DFT results

gamma-Cu3Sn (100) surface, top layer half a layer of Cu, then CuSn
functional: r2SCAN
tensile surface stress averaged over directions: 1.7 N/m

Ba3Bi4O12 in Im-3m, (110) surface, ending in half a plane of Ba2Bi2 over O
functional: r2SCAN
tensile surface stress averaged over directions: 1.1 N/m

YHf2N3 (10-11) surface in P-3m1, no. 164, top layer half a layer of Y, then N
functional: r2SCAN
tensile surface stress averaged over directions: 2.5 N/m

BaSbSe2F (012) surface in P-1, no. 2, top layer SbSe (out of SbSe2), then Se (out of SbSe2) and Ba
functional: r²SCAN+rVV10
tensile surface stress averaged over directions: 0.1 N/m

BaIn2 (011) surface in Imma, no. 74, top layer Ba, then In
functional: r2SCAN
tensile surface stress averaged over directions: 0.8 N/m

KTlO (31-1) surface in C2/m, no. 12, top layer KTlO, then KTlO
functional: r2SCAN
tensile surface stress averaged over directions: 0.5 N/m

indium arsenide (InAs), (100) facet, top layer half a layer of In, then As
functional: r²SCAN+rVV10
tensile surface stress averaged over directions: 0.4 N/m

Nd2CdGe2 in P4/mbm, (110) surface, ending in half a plane of Cd over Nd
functional: r2SCAN
tensile surface stress averaged over directions: 0.9 N/m

MgZr3N4 (100) surface in I4/mmm, no. 139, top layer MgZr3N4, then MgZr3N4
functional: r2SCAN
tensile surface stress averaged over directions: 3.2 N/m

La2MgZnSe5 (010) surface in Cmc2_1, no. 36, top layer Se, then Se
functional: r2SCAN
tensile surface stress averaged over directions: 0.8 N/m

C5H9CdClN2S3 (001) surface in P-1, no. 2, top layer H (out of CH2), then H (out of CH), C (out of CH), CH (out of CH2) and 2 H
functional: r²SCAN+rVV10
tensile surface stress averaged over directions: 0.0 N/m

ε-Fe5Al8 (100) surface, top layer 4 Al, then 2 Fe
functional: r2SCAN
tensile surface stress averaged over directions: 1.7 N/m

B33 HfNi (010) surface in Cmcm, no. 63, top layer Hf, then Ni
functional: r2SCAN
tensile surface stress averaged over directions: 2.0 N/m

LaCoAl4 in Pmma, (101) surface, ending in half a plane of Al over La
functional: r2SCAN
tensile surface stress averaged over directions: 1.9 N/m

YPdAl2 in Cmcm, (010) surface, ending in Y over 2 Al
functional: r2SCAN
tensile surface stress averaged over directions: 0.5 N/m

Sc4GeAs2Se (111) surface in P2/m, no. 10, top layer Sc4GeAs2Se, then Sc4GeAs2Se
functional: r2SCAN
tensile surface stress averaged over directions: 1.6 N/m

MgHgS2 (001) surface in P-4m2, no. 115, top layer half a layer of Hg, then S
functional: r2SCAN
tensile surface stress averaged over directions: -0.2 N/m

Na6CoS4 (10-10) surface in P6_3mc, no. 186, top layer Na, then 2 Na
functional: r2SCAN
tensile surface stress averaged over directions: -0.2 N/m

potassium tetraamidozincate (K2Zn(NH2)4) in P-1, no. 2, (110) facet, top layer 2 H, then H
functional: r2SCAN
tensile surface stress averaged over directions: 0.3 N/m

Y6GaTe5 (10-1) surface in C2/m, no. 12, top layer Y, then Y4GaTe5
functional: r²SCAN+rVV10
tensile surface stress averaged over directions: 1.3 N/m

Ru2Zn3Sn2 (101) surface in Pnma, no. 62, top layer Zn, then Ru
functional: r2SCAN
tensile surface stress averaged over directions: 2.1 N/m

LiPrGe2 (001) surface in Pnma, no. 62, top layer Ge, then Pr
functional: r2SCAN
tensile surface stress averaged over directions: -0.5 N/m

alpha-CeIr2Si2 (101) surface, top layer Si, then Ir
functional: r2SCAN
tensile surface stress averaged over directions: 1.1 N/m

Bi3AlO6 (010) surface in Cmc2_1, no. 36, top layer 2 O, then O
functional: r2SCAN
tensile surface stress averaged over directions: -0.1 N/m